Computed values

- ScRhSb2 (P-3m1): r²SCAN resistivity times mean free path along worst axis 26.6 ×10⁻¹⁶ Ω m²
- Ti3NiC (Cmcm): r²SCAN resistivity times mean free path along worst axis 36.4 ×10⁻¹⁶ Ω m²